gaseous Cu(vtms)I, vtms: vinyltrimethylsilane, SiC5H12 / ωB97X-D3(BJ) / dipole moment 6.73 D